Calculated properties

Y2AlN3 in P6_3mc
functional: GGA-PBEsol
calculated smallest direct gap: 2.283 eV